Simulation summary

r2SCAN run on Na3VO4 [P-421c] finished: static dielectric constant κ = 8
linear response in PBEsol run on Li2AgPb [F-43m] finished: λep = 0.45
r2SCAN run on tetragonal BaPdF4 [I4/mcm] finished: net magnetization = 0.0 μ_B/atom
r2SCAN+rVV10 run on trigonal BaAlPbH [P3m1] finished: net magnetization = 0.0 μ_B/atom
r2SCAN run on RaIF [P4/nmm] finished: mean atomic volume = 31 A^3/atom
LDA run on tetragonal Mg2SnS4 [I4/mmm] finished: crystallographic density Dx = 3.62 g/cm3, electronic DOS g(EF) = 0.17 per eV per atom; vs measured: Mg2SnS4 (orthorhombic, Pnma): density = 3.237 g/cm³ (single crystal, calculated from X-ray cell)
r2SCAN+rVV10 run on KNaAl2S4 [I-4] (remark: without LO-TO splitting) finished: maximum zone-center phonon frequency (no LO-TO splitting) = 460 cm^-1
vdW-DF3-opt2 run on K2NaInP2 [Ibam] finished: net magnetization = 0.0 μ_B/atom